First-principles data

When gaseous InEt3 (name: triethylindium) is calculated with ωB97X-D3(BJ), the In Hirshfeld charge is 0.57 e and the stockholder (Hirshfeld) charge on each ethyl ligand is -0.19 e.

When gaseous InH(NEtMe) (name: (ethylmethylamido)hydridoindium) is calculated with ωB97X-D3(BJ), the In Hirshfeld charge is 0.35 e, the charge from Hirshfeld population analysis on the lone H bound to the central In is -0.14 e, the Hirshfeld partial charge on the ethylmethylamino group is -0.21 e, the unpaired spin population on indium from Hirshfeld analysis is 0.72, the Hirshfeld spin population on the terminal H atom bonded to the central In is 0.16 and the spin population on the NMeEt fragment from Hirshfeld analysis is 0.12.

We ran ωB97X-D3(BJ) on gaseous InMe3(SMe2)⁺ (doublet, cation of: (dimethyl sulfide)trimethylindium) and found that its In Hirshfeld charge is 0.58 e, its Hirshfeld charge q of the least positively charged methyl ligand is -0.08 e, its most positive sum of stockholder (Hirshfeld) atomic charges over one methyl ligand is 0.19 e, its Hirshfeld charge on the dimethyl sulfide ligand is 0.40 e, its unpaired spin population on indium from Hirshfeld analysis is 0.12 and its lowest Hirshfeld ligand spin population ρs(CH3) is 0.04.

We ran ωB97X-D3(BJ) on gaseous InH2(NHtBu)⁻ (doublet, anion of: (tert-butylamido)dihydridoindium) and found that its In Hirshfeld charge is -0.06 e, its Hirshfeld partial charge of each terminal H ligand at the In center is -0.22 e, its Hirshfeld charge on the tert-butylamido ligand is -0.48 e, its unpaired spin population on indium from Hirshfeld analysis is 0.73, its spin population (Hirshfeld) of each terminal hydrogen attached to the central indium is 0.07 and its Hirshfeld spin population on the tert-butylamido ligand is 0.14.

We ran ωB97X-D3(BJ) on gaseous InMe(dmp)⁺ (singlet, cation of: (3-dimethylaminopropyl)(methyl)indium) and found that its In Hirshfeld charge is 0.72 e, its sum of Hirshfeld atomic charges over the CH3 ligand is -0.05 e and its Hirshfeld charge on the 3-dimethylaminopropyl ligand is 0.33 e.

We ran ωB97X-D3(BJ) on gaseous InMe2(hfac)⁺ (doublet, cation of: (hexafluoroacetylacetonato)dimethylindium) and found that its In Hirshfeld charge is 0.78 e, its Hirshfeld charge q of the least positively charged methyl ligand is 0.04 e, its most positive sum of stockholder (Hirshfeld) atomic charges over one methyl ligand is 0.24 e, its Hirshfeld charge on the hexafluoroacetylacetonato ligand is -0.06 e, its unpaired spin population on indium from Hirshfeld analysis is 0.12 and its lowest Hirshfeld ligand spin population ρs(CH3) is 0.10.

We ran ωB97X-D3(BJ) on gaseous InMe2(CH2SiMe3) (name: dimethyl(trimethylsilylmethyl)indium) and found that its In Hirshfeld charge is 0.56 e, its Hirshfeld partial charge on each Me ligand is -0.20 e and its Hirshfeld charge on the trimethylsilylmethyl ligand is -0.17 e.

We ran ωB97X-D3(BJ) on gaseous InH2(NH2)⁻ (doublet, anion of: amidodihydridoindium) and found that its In Hirshfeld charge is -0.13 e, its Hirshfeld partial charge of each terminal H ligand at the In center is -0.23 e, its net charge on the amido ligand from Hirshfeld population analysis is -0.40 e, its unpaired spin population on indium from Hirshfeld analysis is 0.77, its spin population (Hirshfeld) of each terminal hydrogen attached to the central indium is 0.06 and its Hirshfeld spin population on the NH2 ligand is 0.10.

When gaseous InCl3(NCMe) (name: (acetonitrile)trichloroindium) is calculated with ωB97X-D3(BJ), the In Hirshfeld charge is 0.57 e, the Hirshfeld charge q(Cl) per atom is -0.28 e and the Hirshfeld charge on the acetonitrile ligand is 0.27 e.

When gaseous InMeI2⁻ (doublet, anion of: diiodo(methyl)indium) is calculated with ωB97X-D3(BJ), the In Hirshfeld charge is 0.13 e, the sum of Hirshfeld atomic charges over the CH3 ligand is -0.28 e, the Hirshfeld charge q(I) per atom is -0.43 e, the unpaired spin population on indium from Hirshfeld analysis is 0.64, the methyl Hirshfeld spin population is 0.15 and the Hirshfeld spin population ρ_spin of each I is 0.10.

We ran ωB97X-D3(BJ) on gaseous InF3(NCMe)⁺ (doublet, cation of: (acetonitrile)trifluoroindium) and found that its In Hirshfeld charge is 1.03 e, its least positive Hirshfeld partial charge among the fluorine atoms is -0.28 e, its maximum Hirshfeld atomic charge q_max(F) is -0.09 e, its Hirshfeld charge on the acetonitrile ligand is 0.43 e, its unpaired spin population on indium from Hirshfeld analysis is -0.01 and its minimum Hirshfeld spin population on any F atom is 0.00.

We ran ωB97X-D3(BJ) on gaseous InH3(PH3)⁻ (doublet, in loosely held pieces, anion of: trihydrido(phosphine)indium) and found that its In Hirshfeld charge is -0.25 e and its unpaired spin population on indium from Hirshfeld analysis is 0.83.